DFT results

crystal  symmetry  theory  volume per atom [Å³/atom]
Co<sub>3</sub>Mn  P-6m2, hexagonal  DFT-r2SCAN  11.5
InZnCu<sub>2</sub>S<sub>4</sub>  I-42m, tetragonal  DFT-r2SCAN  19.8
Tm<sub>2</sub>ErNa<sub>3</sub>S<sub>6</sub>  C2/m, monoclinic  DFT-r2SCAN  22.0
RuBa<sub>3</sub>LiO<sub>6</sub>  R-3c, rhombohedral  DFT-r2SCAN  15.5
BrCl3F4  P-1  r2SCAN+rVV10  20.5
In<sub>3</sub>Sr<sub>4</sub>Si  Pmm2, orthorhombic  DFT-r2SCAN  34.1
LaS<sub>2</sub>H<sub>2</sub>Br  P2<sub>1</sub>/m, monoclinic  DFT-r2SCAN  20.7
MgTi2Pd3  P4/mmm  DFT-r2SCAN  15.6
InTi<sub>4</sub>Ge<sub>7</sub>  I-4m2, tetragonal  DFT-r2SCAN  16.6
AuCaBaN  Cmcm, orthorhombic  DFT-r2SCAN  23.7
Cs<sub>4</sub>P<sub>2</sub>S<sub>9</sub>  C2/c, monoclinic  r2SCAN+rVV10  30.6
Pt<sub>2</sub>Sr<sub>3</sub>Sb<sub>3</sub>  Cmcm, orthorhombic  r2SCAN+rVV10  26.4